α-cristobalite SiO2(101) with 4.9 single silanols per nm², band of the rock of CH3 bonded to C (mixed with the C-C stretch of CH2 bonded to C and Si; skeletal bend at Si bonded to C, two Cl and O; the lower in wavenumber of 2 such; one mode per cell) at the reacting site after the step O-H* + Si(nPr)Cl3 → O-Si(nPr)Cl2* + HCl, 1.6 nm² cell | PBEsol (remark: not checked against measurements; the product may have lower forms) | absolute IR intensity A per cell (E-field perpendicular to the surface): 0.0 km/mol
otherwise H-passivated Si(001)-(2×1) surface, band of the Ge-H stretch of GeH bonded to Ge and two Si (one mode per cell) at the reacting site after the step SiH3CH3(g) → SiH2CH3* + H* (at the two atoms of one dimer (bare Ge and bare Ge)), lateral cell size 2.4 nm² | PBEsol (remark: not checked against measurements; the product may have lower forms) | absolute IR intensity A per cell (E-field perpendicular to the surface): 20 km/mol